{"compound": "Cu2O", "space_group": "Imma", "system": "mobile holes (h⁺)", "method": "r²SCAN + SOC", "remark": "The undoped crystal's own electrons and holes change the coefficient by 10 μV/K or more up to 10²⁰ per cm³ at 300 K, up to 10²¹ at 600 K and up to 10²¹ at 900 K, and the second set's often at heavier doping and lower temperature too. Those values, of which some even have their sign reversed, hang on the overlap, and on giving electrons and holes the same relaxation time. r2SCAN can close a real gap. HSE06 gives these bands a gap of 0.80 eV", "Seebeck coefficient S at T = 600 K and doping concentration 1e+18 cm⁻³ [μV/K]": -63, "Seebeck coefficient S at T = 600 K and doping concentration 1e+19 cm⁻³ [μV/K]": -57, "Seebeck coefficient S at T = 600 K and doping concentration 1e+20 cm⁻³ [μV/K]": 41, "Seebeck coefficient S at T = 600 K and doping concentration 1e+21 cm⁻³ [μV/K]": 195}
{"compound": "Na3AgS2", "space_group": "Ibam", "system": "mobile holes (h⁺)", "method": "HSE06 + SOC", "Seebeck coefficient S at T = 600 K and doping concentration 1e+18 cm⁻³ [μV/K]": 728, "Seebeck coefficient S at T = 600 K and doping concentration 1e+19 cm⁻³ [μV/K]": 530, "Seebeck coefficient S at T = 600 K and doping concentration 1e+20 cm⁻³ [μV/K]": 333, "Seebeck coefficient S at T = 600 K and doping concentration 1e+21 cm⁻³ [μV/K]": 151}
{"compound": "Ba2InO3Br", "space_group": "P4/nmm", "system": "mobile holes (h⁺)", "method": "HSE06 + SOC", "Seebeck coefficient S at T = 600 K and doping concentration 1e+18 cm⁻³ [μV/K]": 604, "Seebeck coefficient S at T = 600 K and doping concentration 1e+19 cm⁻³ [μV/K]": 406, "Seebeck coefficient S at T = 600 K and doping concentration 1e+20 cm⁻³ [μV/K]": 209, "Seebeck coefficient S at T = 600 K and doping concentration 1e+21 cm⁻³ [μV/K]": 46}
{"compound": "Ag3AsO4", "space_group": "C2/c", "system": "holes", "method": "HSE06 + SOC", "Seebeck coefficient S at T = 600 K and doping concentration 1e+18 cm⁻³ [μV/K]": 710, "Seebeck coefficient S at T = 600 K and doping concentration 1e+19 cm⁻³ [μV/K]": 511, "Seebeck coefficient S at T = 600 K and doping concentration 1e+20 cm⁻³ [μV/K]": 314, "Seebeck coefficient S at T = 600 K and doping concentration 1e+21 cm⁻³ [μV/K]": 126}
{"compound": "SrCaGe", "space_group": "Pnma", "system": "mobile holes (h⁺)", "method": "r²SCAN + SOC", "remark": "The undoped crystal's own electrons and holes change the coefficient by 10 μV/K or more up to 10¹⁸ per cm³ at 600 K and up to 10¹⁹ at 900 K, and the second set's often at heavier doping and lower temperature too. Those values, of which some even have their sign reversed, hang on the gap, and on giving electrons and holes the same relaxation time. r2SCAN usually makes a gap too narrow. HSE06 gives these bands a gap of 0.86 eV", "Seebeck coefficient S at T = 600 K and doping concentration 1e+18 cm⁻³ [μV/K]": 643, "Seebeck coefficient S at T = 600 K and doping concentration 1e+19 cm⁻³ [μV/K]": 462, "Seebeck coefficient S at T = 600 K and doping concentration 1e+20 cm⁻³ [μV/K]": 267, "Seebeck coefficient S at T = 600 K and doping concentration 1e+21 cm⁻³ [μV/K]": 99}
{"compound": "Cd2As3I", "space_group": "C2/c", "system": "holes", "method": "r²SCAN + SOC", "remark": "The undoped crystal's own electrons and holes change the coefficient by 10 μV/K or more up to 10¹⁸ per cm³ at 900 K, and the second set's often at heavier doping and lower temperature too. Those values hang on the gap, and on giving electrons and holes the same relaxation time. r2SCAN usually makes a gap too narrow. HSE06 gives these bands a gap of 1.44 eV", "Seebeck coefficient S at T = 600 K and doping concentration 1e+18 cm⁻³ [μV/K]": 647, "Seebeck coefficient S at T = 600 K and doping concentration 1e+19 cm⁻³ [μV/K]": 451, "Seebeck coefficient S at T = 600 K and doping concentration 1e+20 cm⁻³ [μV/K]": 266, "Seebeck coefficient S at T = 600 K and doping concentration 1e+21 cm⁻³ [μV/K]": 119}
{"compound": "MgNb2O6", "space_group": "P42/mnm", "system": "conduction-band electrons", "method": "HSE06 + SOC", "Seebeck coefficient S at T = 600 K and doping concentration 1e+18 cm⁻³ [μV/K]": -728, "Seebeck coefficient S at T = 600 K and doping concentration 1e+19 cm⁻³ [μV/K]": -529, "Seebeck coefficient S at T = 600 K and doping concentration 1e+20 cm⁻³ [μV/K]": -331, "Seebeck coefficient S at T = 600 K and doping concentration 1e+21 cm⁻³ [μV/K]": -136}
{"compound": "Na2CaP2O7", "space_group": "P-1", "system": "mobile holes (h⁺)", "method": "r²SCAN + SOC", "remark": "The holes are so heavy that they may hop rather than move in bands, which the calculation assumes", "Seebeck coefficient S at T = 600 K and doping concentration 1e+18 cm⁻³ [μV/K]": 864, "Seebeck coefficient S at T = 600 K and doping concentration 1e+19 cm⁻³ [μV/K]": 665, "Seebeck coefficient S at T = 600 K and doping concentration 1e+20 cm⁻³ [μV/K]": 467, "Seebeck coefficient S at T = 600 K and doping concentration 1e+21 cm⁻³ [μV/K]": 267}
{"compound": "PtSiSb", "space_group": "Pbca", "system": "mobile holes (h⁺)", "method": "r²SCAN + SOC", "remark": "The undoped crystal's own electrons and holes change the coefficient by 10 μV/K or more up to 10¹⁸ per cm³ at 300 K, up to 10¹⁹ at 600 K and up to 10²⁰ at 900 K, and the second set's often at heavier doping and lower temperature too. Those values hang on the gap, and on giving electrons and holes the same relaxation time. HSE06 gives these bands a gap of 0.40 eV", "Seebeck coefficient S at T = 600 K and doping concentration 1e+18 cm⁻³ [μV/K]": 177, "Seebeck coefficient S at T = 600 K and doping concentration 1e+19 cm⁻³ [μV/K]": 265, "Seebeck coefficient S at T = 600 K and doping concentration 1e+20 cm⁻³ [μV/K]": 236, "Seebeck coefficient S at T = 600 K and doping concentration 1e+21 cm⁻³ [μV/K]": 82}
{"compound": "Li2PbO3", "space_group": "C2/c", "system": "conduction-band electrons", "method": "r²SCAN + SOC", "Seebeck coefficient S at T = 600 K and doping concentration 1e+18 cm⁻³ [μV/K]": -469, "Seebeck coefficient S at T = 600 K and doping concentration 1e+19 cm⁻³ [μV/K]": -275, "Seebeck coefficient S at T = 600 K and doping concentration 1e+20 cm⁻³ [μV/K]": -109}
{"compound": "CsLaZnTe3", "space_group": "Cmcm", "system": "conduction-band electrons", "method": "HSE06 + SOC", "Seebeck coefficient S at T = 600 K and doping concentration 1e+18 cm⁻³ [μV/K]": -580, "Seebeck coefficient S at T = 600 K and doping concentration 1e+19 cm⁻³ [μV/K]": -383, "Seebeck coefficient S at T = 600 K and doping concentration 1e+20 cm⁻³ [μV/K]": -191, "Seebeck coefficient S at T = 600 K and doping concentration 1e+21 cm⁻³ [μV/K]": -55}
{"compound": "AgScCr2O8", "space_group": "I-4m2", "system": "conduction-band electrons", "method": "r²SCAN + SOC", "remark": "The undoped crystal's own electrons and holes change the coefficient by 10 μV/K or more up to 10¹⁹ per cm³ at 900 K, and the second set's often at heavier doping and lower temperature too. Those values hang on the gap, and on giving electrons and holes the same relaxation time. r2SCAN usually makes a gap too narrow. HSE06 gives these bands a gap of 1.73 eV", "Seebeck coefficient S at T = 600 K and doping concentration 1e+18 cm⁻³ [μV/K]": -624, "Seebeck coefficient S at T = 600 K and doping concentration 1e+19 cm⁻³ [μV/K]": -435, "Seebeck coefficient S at T = 600 K and doping concentration 1e+20 cm⁻³ [μV/K]": -244, "Seebeck coefficient S at T = 600 K and doping concentration 1e+21 cm⁻³ [μV/K]": -96}
{"compound": "rhombohedral ErOF", "system": "conduction-band electrons", "method": "r²SCAN + SOC", "Seebeck coefficient S at T = 600 K and doping concentration 1e+18 cm⁻³ [μV/K]": -725, "Seebeck coefficient S at T = 600 K and doping concentration 1e+19 cm⁻³ [μV/K]": -526, "Seebeck coefficient S at T = 600 K and doping concentration 1e+20 cm⁻³ [μV/K]": -328, "Seebeck coefficient S at T = 600 K and doping concentration 1e+21 cm⁻³ [μV/K]": -133}
{"compound": "spinel ZnAl2Se4", "system": "mobile holes (h⁺)", "method": "r²SCAN + SOC", "Seebeck coefficient S at T = 600 K and doping concentration 1e+18 cm⁻³ [μV/K]": 731, "Seebeck coefficient S at T = 600 K and doping concentration 1e+19 cm⁻³ [μV/K]": 533, "Seebeck coefficient S at T = 600 K and doping concentration 1e+20 cm⁻³ [μV/K]": 334, "Seebeck coefficient S at T = 600 K and doping concentration 1e+21 cm⁻³ [μV/K]": 136}
{"compound": "In2SeS", "space_group": "R3m", "system": "mobile holes (h⁺)", "method": "HSE06 + SOC", "Seebeck coefficient S at T = 600 K and doping concentration 1e+18 cm⁻³ [μV/K]": 342, "Seebeck coefficient S at T = 600 K and doping concentration 1e+19 cm⁻³ [μV/K]": 372, "Seebeck coefficient S at T = 600 K and doping concentration 1e+20 cm⁻³ [μV/K]": 186, "Seebeck coefficient S at T = 600 K and doping concentration 1e+21 cm⁻³ [μV/K]": 56}
{"compound": "Ba3In2O5Te", "space_group": "P4/mmm", "system": "holes", "method": "r²SCAN + SOC", "remark": "The undoped crystal's own electrons and holes change the coefficient by 10 μV/K or more up to 10¹⁹ per cm³ at 300 K, up to 10²⁰ at 600 K and up to 10²⁰ at 900 K, and the second set's often at heavier doping and lower temperature too. Those values, of which some even have their sign reversed, hang on the gap, and on giving electrons and holes the same relaxation time. r2SCAN usually makes a gap too narrow. HSE06 gives these bands a gap of 0.42 eV", "Seebeck coefficient S at T = 600 K and doping concentration 1e+18 cm⁻³ [μV/K]": -61, "Seebeck coefficient S at T = 600 K and doping concentration 1e+19 cm⁻³ [μV/K]": -23, "Seebeck coefficient S at T = 600 K and doping concentration 1e+20 cm⁻³ [μV/K]": 155, "Seebeck coefficient S at T = 600 K and doping concentration 1e+21 cm⁻³ [μV/K]": 105}